scalar-relativistic CCSD(T) predicts that the Na–S pair (neutral atoms, isolated) (head-on impact, CM-frame energies, lowest electronic state obtained) (remark: not checked against measurements) has a closest-approach distance at 1 eV of 1.750 Å, a closest-approach distance at 3 eV of 1.629 Å, a closest-approach distance at 10 eV of 1.389 Å, a closest-approach distance at 30 eV of 1.086 Å, a closest-approach distance at 100 eV of 0.798 Å and a closest-approach distance at 300 eV of 0.590 Å.
DD-PBE0 predicts that two H at a single O vacancy site in amorphous In Ga oxide with In and Ga in the atomic ratio 1:5 (EF − E_CBM = 0, vs. ½O2 and ½H2) (remark: a learned potential made the glass; not checked against measurements) has a formation energy standard deviation among defect sites, charge +2 of 0.53 eV and a formation energy standard deviation among defect sites, charge 0 of 0.20 eV.
r²SCAN+rVV10//rev-vdW-DF2 predicts that the reaction TiF* → Ti* + F* on Si/Ti-terminated C54-TiSi2(131) (axes a < b < c) (remark: this method puts whole depositions too far uphill) has a reaction energy with each species adsorbed separately of 0.65 eV.
harmonic transition-state theory on optB88-vdW//rev-vdW-DF2 gives the reaction OH* → H* + O* on Cu(111) (remark: the same calculation in rev-vdW-DF2 missed its lab check on barriers) a log10 of the rate constant of the forward reaction in s⁻¹ at 200 °C of -3.0, a log10 of the rate constant of the forward reaction in s⁻¹ at 300 °C of -0.2, a log10 of the rate constant of the forward reaction in s⁻¹ at 400 °C of 1.8 and a log₁₀(k_−1/s⁻¹), reverse step, per site with θ = 1 for each reacting adsorbate, T = 300 °C of 4.5.
optB88-vdW//rev-vdW-DF2 gives HCl* + * → Cl* + H* on Co(0001), with * a surface site (remark: not checked against measurements) a reaction energy with each species adsorbed separately of -1.77 eV.
HSE06-D3(BJ)//r²SCAN+rVV10 predicts that the etch step (*N)2(*NH)SiF + H2O(g) → (*N)(*NH)SiF(OH) + *NH (H2O breaking the Si-N back bond (to *N)) on amorphous Si3N4 surface terminated with 4.3 NH2 and 4.3 NH per nm² (Si site with initial bond lengths Si-F 1.61 Å and Si-N 1.70, 1.78, 1.82 Å, breaking the 1.82 Å bond, 1.16 nm² cell) (remark: its edge-sharing tetrahedra may be unusually reactive; one patch of a glass that a learned potential made; one site of one small amorphous model; the surface is metastable, as it has a lower form) has a theoretical band gap of the thin slab with adsorbed products, including surface states of 4.69 eV.
harmonic transition-state theory on RPBE//rev-vdW-DF2 gives the surface reaction CC(O)CHCO_ads → CHC(C)O_ads + CO_ads over Rh(211) a log10 of the rate constant of the forward reaction in s⁻¹ at 200 °C of 12.5, a log10 of the rate constant of the forward reaction in s⁻¹ at 300 °C of 12.8, a log10 of the rate constant of the forward reaction in s⁻¹ at 400 °C of 13.0 and a log₁₀(k_−1/s⁻¹), reverse step, per site with θ = 1 for each reacting adsorbate, T = 300 °C of 0.8.
r²SCAN-D4//ωB97X-D3(BJ) predicts that the gas-phase dissociative electron attachment e⁻ + SiH3(tBu) → SiH2(tBu)⁻ + H (remark: not checked against measurements) has a thermochemical reaction threshold ΔE(0 K) of 2.54 eV.
ωB97X-D3(BJ) gives gaseous Co(SiH3)(CO)3 (name: tricarbonyl(silyl)cobalt) a maximum C-Co-Si angle of 154 °.
r²SCAN+rVV10 gives the reaction Al-O + HBr → Al-Br + H-O of one molecule with one Al-O bond in amorphous Al2O3 network (at one 1.77 Å bond picked for a low transition state, with the attacked Al bonded to 4 O, and the leaving O to 3 Al at angles of 91° and 138° to the bond, before the molecule comes) (remark: a learned potential made the glass) a net atomic charge on the attacked Al (Bader) of 2.49 e and a Bader charge of the leaving oxygen of -1.66 e.
RPBE//rev-vdW-DF2 gives the reaction Ni(cyclo[C(CHCH3)CHCHCHCH])(EtCp)* → Ni(EtCp)* + cyclo[C(CHCH3)CHCHCHCH]* on Ni(111) a forward activation barrier from the adsorbed reactant of 0.09 eV.
binary-encounter-Bethe (BEB) theory on Hartree-Fock orbitals with an ωB97M-V threshold gives gaseous Sn(tBu) (name: (tert-butyl)tin) (remark: not checked against measurements) a total ionisation cross section σ_ion for 8 eV electrons of 0.513 Å², a total ionisation cross section σ_ion for 10 eV electrons of 1.61 Å², a total ionisation cross section σ_ion for 12 eV electrons of 2.58 Å², a total ionisation cross section σ_ion for 15 eV electrons of 4.24 Å², a total ionisation cross section σ_ion for 20 eV electrons of 7.69 Å² and a total ionisation cross section σ_ion for 30 eV electrons of 12.3 Å².
LDA gives rutile TiO2 with 1 Ti replaced by Ga and 1 by V in a supercell of 8 formula units (most stable ordering identified (P1), optimized at zero stress, undistorted rutile axes labeled so that a ≤ b) (remark: not checked against measurements; undoped rutile TiO2 comes out much too soft; includes local shifts around the defects) a site-averaged Ti polar displacement δa of 0.024 Å, a site-averaged Ti polar displacement δb of 0.009 Å and an average c-axis polar displacement of titanium atoms of 0.029 Å.
rev-vdW-DF2//r²SCAN+rVV10 predicts that the reaction [C2H5O]* + HfCl4 → Cl* + [C2H5O]HfCl3* at a full inhibitor layer of ethanol (bound by EtOH → C2H5O* + ½ H2; 5.7 per nm²), less one molecule per cell, on clean Ru(0001) surface (in-plane cell area 1.57 nm²) (remark: not checked against measurements; the separated products may be too high) has an overall reaction energy, separated reactants to separated products of -0.86 eV.
PBEsol ΔSCF on r²SCAN+rVV10 geometries gives a C atom (in a molecule with no bond to the surface; bonded to 3 H and N; one of 4 alike) of intact adsorbed SiMe2(NMe2)2 on α-cristobalite SiO2(101) slab with single (Q3) silanols at a coverage of 4.9 nm⁻² (coverage 0.61 × 10¹⁴ cm⁻²) (remark: its lab check passed, but had no case like this) an EB(C 1s) (adsorbate-free surface E_vac = 0, calibrated to one experimental line) of 291.06 eV.
r²SCAN+rVV10 predicts that Ti(OMe)4 adsorbed on bare Si(100), with buckled dimers (p(2×2)) (coverage 0.85 per nm², intact) has a shortest Ti_ads–Si_surf bond distance of 2.91 Å, a shortest O_ads–Si_surf bond distance of 1.78 Å, a maximum adsorption-induced Ti–O bond length change of 0.282 Å and a maximum adsorption-induced C–O bond length change of 0.044 Å.
HSE gives rhenium on the zirconium site (Re_Zr) in monoclinic ZrO2 in P21/c, No. 14 (net spin moment: 0 μB for charge +3, 1 μB for charge +2) (remark: the host also self-traps holes; such barriers missed their lab check, and real ones can be far lower) an Eb,p (classical, CC diagram, q = +2 before capture) of 0.11 eV and a Marcus barrier for hole capture in charge state +2 of 0.08 eV.
LAK on r²SCAN geometries gives an In atom (bonded to 5 O at 2.08 to 2.16 Å) in low-density amorphous InGaZnO4 (5.24 g/cm³) (defect-free quenched configuration #4) (remark: such values missed their lab check, which had only other elements; a learned potential made the glass) a nuclear quadrupole interaction constant C_Q(¹¹⁵In) of 115 MHz.
ωB97M-V//ωB97X-D3(BJ) predicts that the gas-phase dissociative ionization e⁻ + ZrCl4(OMe2) → ZrCl4 + Me2O⁺ + 2 e⁻ (remark: not checked against measurements) has a thermochemical reaction threshold ΔE(0 K) of 10.50 eV.
rev-vdW-DF2 gives CH3CH2CH2CH3 adsorbed on W(110) an adsorption-induced change in zero-point energy of -0.05 eV, a net atoms-in-molecules (AIM) charge of the adsorbate of -0.07 e, an adsorption-induced work function change at a coverage of one adsorbate per 1.14 nm² of -0.57 eV and a wavenumber of the stiffest harmonic adsorbate mode of 3008 cm-1.
detailed balance with unit sticking on r²SCAN+rVV10//rev-vdW-DF2 gives AlH2(Me-amd) adsorbed on Al-terminated RuAl(100) (Me-amd: N,N'-dimethylacetamidinate) (remark: the same calculation in rev-vdW-DF2 missed its lab check on binding energies) a log10 of the rate constant for desorption in s⁻¹ at 200 °C of -8.2, a log10 of the rate constant for desorption in s⁻¹ at 300 °C of -3.3 and a log10 of the rate constant for desorption in s⁻¹ at 400 °C of 0.2.
r²SCAN predicts that an O atom (bonded to 1 Ga and 2 Zn; 3.14 Å from the defect) at an O vacancy (charge +2; the missing O was bonded to 1 Ga and 3 Zn; nearest metals Ga at 2.1 Å, Zn at 2.4 Å, Zn at 2.4 Å, Zn at 2.6 Å and Zn at 2.9 Å) in amorphous In-Ga-Zn-O (In:Ga:Zn = 1:3:6) (remark: such values missed their lab check; a learned potential made the glass; includes a lasting rearrangement of the glass) has a ¹⁷O quadrupolar coupling constant C_Q of 4.97 MHz and a η (EFG) of 0.39.
ωB97M(2)//PBE0-D3(BJ) gives the gas-phase reaction Hf(OEt)4 + NH3 → Hf(NH2)(OEt)3 + EtOH (remark: not checked against measurements; the saddle lies below the separated products; the barrier from the reactants' complex may be much higher) a ΔH^‡ at 298 K for one step, referenced to isolated reactants of 37.9 kJ mol⁻¹.
GGA-PBEsol predicts that orthorhombic Pbcn HfO2 (epitaxially strained to the (001) plane of the polar phase at +2% biaxial strain, in its own lowest-energy orientation) (remark: not checked against measurements) has a shortest axis of the pseudocubic unit cell of 5.118 Å, an intermediate pseudocubic lattice parameter of 5.333 Å and a largest pseudocubic lattice parameter of 5.526 Å.
transition-state theory with Eckart tunneling on PW6B95-D3(BJ)//ωB97X-D3(BJ) gives TiF4 + SiCl3 → TiF3 + SiCl3F (abstraction, gas phase) (remark: not checked against measurements) a log10 of the high-pressure-limit rate constant (cm³ molecule⁻¹ s⁻¹) at 100 °C of -18.5, a log10 of the high-pressure-limit rate constant (cm³ molecule⁻¹ s⁻¹) at 200 °C of -17.6, a log10 of the high-pressure-limit rate constant (cm³ molecule⁻¹ s⁻¹) at 300 °C of -17.0 and a log10 of the high-pressure-limit rate constant (cm³ molecule⁻¹ s⁻¹) at 400 °C of -16.5.
r²SCAN+rVV10//rev-vdW-DF2 gives an adlayer of CH3O on Pt(111) (1.29 nm² cell) an adlayer energy of formation normalized per adsorbate, 0.8 adsorbates per nm², reference gases CH4, H2O and H2 of 1.42 eV, an adlayer energy of formation normalized per adsorbate, 3.1 adsorbates per nm², reference gases CH4, H2O and H2 of 1.54 eV, an adlayer energy of formation normalized per adsorbate, 4.7 adsorbates per nm², reference gases CH4, H2O and H2 of 1.54 eV, an adlayer energy of formation normalized per adsorbate, 6.2 adsorbates per nm², reference gases CH4, H2O and H2 of 1.58 eV, an adlayer energy of formation normalized per adsorbate, 7.8 adsorbates per nm², reference gases CH4, H2O and H2 of 1.63 eV and an adlayer energy of formation normalized per adsorbate, 8.6 adsorbates per nm², reference gases CH4, H2O and H2 of 1.73 eV.
ωB97M-V/SMD//B3LYP-D4 with no outer waters predicts that aqueous [In(C10H8N2)(H2O)4]³⁺ (octahedral, singlet, ligand bound by 2 ring N; ligand, in any protonation state: 2,2′-bipyridine) has an E_HOMO of -9.586 eV, an E(LUMO) (may correspond to a diffuse state) of -0.726 eV, a Gibbs energy of solvation in a continuum solvent of -1658.0 kJ mol⁻¹ and an electric dipole moment μ (centre-of-mass origin) of 14.54 D.
HSE06 on r²SCAN geometries predicts that an H atom (neighbours Zn at 1.61 Å (which has 3 O), In at 1.82 Å (4 O); nearest O at 2.25 and 2.49 Å) at interstitial H (charge -1; as H on metal; nearest metals Zn at 1.6 Å, In at 1.8 Å, In at 3.0 Å, Ga at 3.2 Å and In at 3.2 Å) in amorphous In-Ga-Zn-O (In:Ga:Zn = 4:1:1) (remark: such values missed their lab check, which had only other elements; a learned potential made the glass; usually not the lowest form at this charge) has a ²H quadrupolar coupling constant (C_Q) of 0.063 MHz and a η (EFG) of 0.61.
rev-vdW-DF2//r²SCAN+rVV10 predicts that the reaction Ru(cymene)(chd) → C16H21Ru* + H* (by C-H scission; Ru(cymene)(chd) = (1,3-cyclohexadiene)(p-cymene)ruthenium) on Cu2O(100) with 5.6 bridging OH per nm² (a model of copper's native oxide) (1.43 nm² cell) (remark: r2SCAN+rVV10 missed its lab check on barriers; a lower path may exist) has a ΔETS (vs. separated reactants) of 0.52 eV.
B2GP-PLYP-D3(BJ)//ωB97X-D3(BJ) predicts that the gas-phase dissociative electron attachment e⁻ + MeCH=NH → CH3CHN + H⁻ (parent molecule: ethanimine) (remark: not checked against measurements) has a thermochemical reaction threshold ΔE(0 K) of 3.23 eV.
HISS gives a Ge dangling bond (backed by three Ge) near the interface of Al2O3 on Ge(001) (0.5 Å into the Ge from interface 2, the lower (001) face of Ge against Al2O3) (remark: one site in one model; shallow levels aren't counted) a charge state of lowest formation energy with EF at the germanium valence band edge of 0.00 e and a stable charge q with the Fermi energy at the bottom of the Ge conduction band of -1 e.
PBE0-D3(BJ)//ωB97X-D3(BJ) gives the gas-phase dissociative electron attachment e⁻ + Hthd → (CH3)3CC(O)CHC(OH)C(CH2)(CH3)2⁻ (rearranged) + H (parent molecule: 2,2,6,6-tetramethyl-3,5-heptanedione (enol)) (remark: not checked against measurements) a thermochemical reaction threshold ΔE(0 K) of 1.52 eV.